Simulation summary

formula & symmetry & system & functional & remark & result \\
\hline
Na$_{2}$ZnSiS$_{2}$Se$_{2}$ & Fmm2, #42 & - & GGA-PBEsol & - & ΔH$_{f}$ -0.80 eV/atom \\
ZnAl$_{2}$SnN$_{4}$ & I$\bar{4}$2m, #121 & - & HSE & - & CBM effective mass 0.23 m_e \\
Zr$_{3}$GeO$_{8}$ & Pmmm, #47 & - & r2SCAN+D3(BJ) & - & hole effective mass (harmonic mean over directions) 2.129 m_e \\
Pt$_{5}$Pd & Cmmm, #65 & +3% [001]/[100] shear strain & GGA-PBEsol & without LO-TO splitting & highest optical phonon frequency at Γ 210 cm^-1 \\
YTlSSe & P$\bar{6}$m2, #187 & - & HSE & - & ΔH$_{f}$ -1.62 eV/atom \\
Al$_{3}$GaO$_{4}$ & P1, #1 & uniaxial strain ∥ [001]: -2.4% & HSE12 & - & calculated electronic band gap 3.77 eV \\
Cs$_{2}$SrPb$_{2}$Se$_{4}$ & C2/m, #12 & biaxial ε$_{∥}$ = -0.5%, (001) plane & SevenNet-l3i5 (machine-learned potential) & - & strain energy per atom 0.196 meV per atom; avg. in-plane stress (+ = tension) -0.163 GPa \\
Cs$_{2}$PdSe$_{2}$ & Immm, #71 & - & r²SCAN & - & crystallographic density D$_{x}$ 5.375 g/cm3; nearest-neighbor distance averaged over all atoms 2.977 Å; unit cell dimension a 3.862 Å; b lattice parameter 7.900 Å; lattice constant c 10.74 Å; average Se-site bond length (2 nearest neighbors) 2.516 Å \\
TiAuIn$_{2}$ & P4/mmm, #123 & -3.6% strain along the [001] axis, no transverse cell relaxation & HSE12s+SOC & - & frequency of the lowest Γ-point optical mode (negative values denote imaginary frequencies) 64.67 cm^-1 \\
pyrite-type SnN$_{2}$ & - & - & HSE & - & calculated electronic band gap 2.37 eV \\
ScInSSe & R3m, #160 & - & r²SCAN & - & mean atomic volume 24.5 Å³/atom \\
YGe3 & Cmcm & - & r2SCAN-L & - & DOS within ~0.2 eV of E$_{F}$ 0.307 states/eV per atom \\